First-principles data

Formula; Space group; Theory; Cohesive energy by AFQMC [eV per atom]; Share of the cohesive energy that comes from correlation [%]; measured
aluminum orthoarsenate (AlAsO4); I4_1md; AFQMC on cohesion (with the RPA's size correction); 5.17; 44; -
wurtzite beryllium monoxide; P6_3mc; AFQMC on cohesion (with the RPA's size correction); 6.20; 24; cohesive energy 282.8 kcal/mol
CsSbBr6; F-43m; AFQMC on cohesion (with the RPA's size correction); 2.42; 50; -
AgCuIBr; R3m; AFQMC on cohesion (with the RPA's size correction); 2.73; 48; -
CsRbO; F-43m; AFQMC on cohesion (with the RPA's size correction); 2.52; 67; -
InPS4; I-4; AFQMC on cohesion (with the RPA's size correction); 3.52; 50; -
cristobalite-type boron arsenate; -; AFQMC on cohesion (with the RPA's size correction); 5.24; 40; -
RbClF2; I4/mcm; AFQMC on cohesion (with the RPA's size correction); 2.70; 53; -
lead(IV) fluoride (PbF4); I4/mmm; AFQMC on cohesion (with the RPA's size correction); 3.38; 45; cohesive energy 3.02 eV per atom (heats of formation)
rock-salt AgCl; Fm-3m; AFQMC on cohesion (with the RPA's size correction); 2.80; 40; cohesive energy 127 kcal/mol (six-coordinate structure)
Ag2IBr; P4/mmm; AFQMC on cohesion (with the RPA's size correction); 2.55; 47; -
calcium magnesium nitride (CaMg2N2); P-3m1; AFQMC on cohesion (with the RPA's size correction); 3.89; 45; -
γ-lithium metaborate; -; AFQMC on cohesion (with the RPA's size correction); 5.92; 28; -
beryllium diboride (BeB2); F-43m; AFQMC on cohesion (with the RPA's size correction); 5.15; 29; -
Ca3AsN; Pm-3m; AFQMC on cohesion (with the RPA's size correction); 3.82; 43; -
rhombohedral cesium tribromogermanate; R3m; AFQMC on cohesion (with the RPA's size correction); 3.04; 39; -
MgAs2O6; P-31m; AFQMC on cohesion (with the RPA's size correction); 4.54; 51; -
GaAlO3; R-3; AFQMC on cohesion (with the RPA's size correction); 5.69; 34; -
BaPbTeO6; P312; AFQMC on cohesion (with the RPA's size correction); 4.37; 54; -
K2BeS2; Ibam; AFQMC on cohesion (with the RPA's size correction); 3.62; 31; -
CaAl2O4; P21/m; AFQMC on cohesion (with the RPA's size correction); 6.21; 30; -
disilver selenide (Ag2Se); Cmcm; AFQMC on cohesion (with the RPA's size correction); 2.81; 55; Ag2Se (P212121): cohesive energy 2.91 eV per atom (heats of formation)
BPO4; C2221; AFQMC on cohesion (with the RPA's size correction); 5.90; 33; -
RbSrBrCl2; P4/mbm; AFQMC on cohesion (with the RPA's size correction); 3.82; 22; -